DFT results

Q: What does r2SCAN+rVV10 give for AlMe2Cl adsorbed on bare rutile SnO2(110) (molecular adsorption, coverage 0.78 nm⁻²) (remark: not checked against measurements; depends on the slab's thickness; counts from the monomer, though the vapour can be largely dimers; at best metastable, as a reacted form is lower in r2SCAN+rVV10)?
A: The ΔE_ads (negative means binding) is -2.97 eV.

Task: estimate the HSE result for a Cu_Zr center in monoclinic zirconium(IV) oxide (P21/c) (remark: less sure for a partly filled d or f shell; a charge may not be stable; the host's gap may be too narrow; this method missed its lab check).
Answer: (+2/+1) double donor level above the valence band 0.72 eV and (+2/+1) double donor level below the conduction band 4.55 eV

Q: What does rev-vdW-DF2 give for SiI adsorbed on Mo/Si-terminated tetragonal MoSi2(110)?
A: The net Bader charge of the adsorbate is -0.21 e, the ΔΦ (after minus before adsorption) at one adsorbate per 1.25 nm² is 0.20 eV and the largest harmonic frequency of the adsorbed species is 312 cm⁻¹.

Task: estimate the a collision-limit estimate on ωB97M(2)//PBE0-D3(BJ) result for the gas-phase reaction Sb(CF3)Cl2 → SbCl2 + CF3 (remark: not checked against measurements).
Answer: maximum possible log10 k∞ at 200 °C, k∞ in s⁻¹ -5.7, maximum possible log10 k∞ at 300 °C, k∞ in s⁻¹ -1.4 and maximum possible log10 k∞ at 400 °C, k∞ in s⁻¹ 1.6

Q: What does transition-state theory on r2SCAN+rVV10 give for the reaction OctPO3H2 → C8H18O3P* + H* (by C-H scission; OctPO3H2 = octylphosphonic acid) on clean Cu(111) surface (1.48 nm² surface unit cell, gas-phase pressure of 10 Pa) (remark: this method missed its lab check on sticking probabilities; crowded by its periodic images; with estimated vibrations)?
A: The log10(A / s⁻¹) for the reaction from the adsorbed state at 250 °C is 13.4 and the log10 k_fwd (k_fwd in s⁻¹, adsorbed reactant) at 250 °C is -0.6.

Q: What does r2SCAN+rVV10 give for the reaction Al(CH3)2* + F* + Al(CH3)3(g) → Al(CH3)3* + AlF(CH3)2(g) at a top Al atom (originally bonded to 3 F and 3 O) on F-terminated α-Al2O3(0001) (10.2 F/nm²) (reconstructed surface, 1.37 nm² cell) (remark: not checked against measurements; a state may be metastable; the starting site has a lower form; the surface has many rebuilt forms, and lower ones may exist)?
A: The reaction energy ΔE for taking up the ligand is 0.07 eV.

Task: estimate the r2SCAN molecular dynamics result for the recoil ejection of F from the surface of Si(100)-(2×1), with one Cl on each dimer atom, then modified (Cl replaced by F: 3.4 per nm²) (kick along the outward normal to the F atom, which has 1 F-Si bond to the surface and lies 0.42 Å below the highest atom, 1.18 nm² cell at 0 K, one trajectory after a recoil of 6.889 eV).
Answer: maximum restoring force on the F atom 4.10 eV/Å, outward normal displacement of F at peak force 0.45 Å, exit angle relative to the surface normal as the fluorine breaks free 18 degrees, kinetic energy of the outgoing fluorine atom transverse to the surface normal as it comes free 0.07 eV, slab kinetic energy at the moment of F escape 0.35 eV and displacement of the most displaced slab atom as the fluorine atom clears the surface 0.45 Å

Q: What does PBEsol + dilute-defect thermodynamics give for a Zr_i center in Al3Zr (zirconium trialuminide) (I4/mmm) (D0_23 phase, most stable open-site configuration found, dumbbells excluded) (remark: not checked against measurements)?
A: The apparent defect formation energy at 300 °C, stoichiometric composition is 3.94 eV, the effective formation energy at 300 °C with 0.2 at.% excess Al is 5.35 eV and the effective formation energy at 300 °C with 0.2 at.% excess Zr is 2.75 eV.